With PET-OMAD-S (machine-learned potential), we obtain for Al6GaZn5Hf4 (Cm) (far configuration) an energy of the pair relative to the two isolated defects of 0.107 eV. Calculations on a neutral Se monovacancy in Pb2SeTe (Pmm2) (supercell size: 32 atoms) with PBEsol yield a calculated ε(lowest unoccupied) − ε(highest occupied) of 0.000 eV. Calculations on H replacing O (site 3 of 4) in Ta2Zn3O8 (C2/c) (1 of 16 replaced) with r2SCAN yield a unit-cell edge length a of 8.904 angstrom, a b-axis length of 8.428 angstrom, a cell parameter along the c axis of 9.399 angstrom, a mean dopant–neighbour distance over the 3 closest atoms of 2.001 angstrom and a change in cell volume per atom of -0.148 %. With PBEsol, we obtain for Pt substituting for Pd (next to 2 Cu, 2 In and 8 Pd) in Pd6CuIn (P4/mmm) (1 in 24) a ΔE_sub of 0.01 eV. Calculations on the perovskite RhSmO3 (100) surface (11.4-Å-thick slab) with MACE-MPA-0 (machine-learned potential) yield a surface formation energy of 1.27 J/m². With MACE-MPA-0 (machine-learned potential), we obtain for BaSrZr2O6 (Imm2) a V/N of 14.9 Å³ per atom. Calculations on the Cu2YbSi2 (100) surface (I4/mmm) (3.9-Å-thick slab) with r2SCAN (remark: doubtful) yield a density of states within about 0.2 eV of the Fermi energy of 1.658 states/eV per atom. With HSE06+D3, we obtain for Bi4Sb2Se9 (P-1) a V/N of 28.6 Å³ per atom. Calculations on a freestanding sheet of MoWSe2Te2 (Cm) (thickness 1 layer) with MS2 yield an electron affinity of 3.83 eV. Calculations on Ti substituting for Y in YFeSi (P4/nmm) (1 in 8) with r2SCAN yield a density of states within about 0.4 eV of the Fermi energy of 0.732 states/eV per atom. With r2SCAN, we obtain for NbMnPd14 (P4/mmm) a density of states within about 0.4 eV of the Fermi energy of 0.929 states/eV per atom, a spin polarization near E_F of -6.11 % and a largest on-site spin moment of 4.257 Bohr magnetons. With PBEsol, we obtain for Pb replacing Sn (next to 1 Ge and 3 Sn) in Sn5Ge2Si5 (Pm) (1 of 10 replaced) a ΔE_sub of 0.61 eV.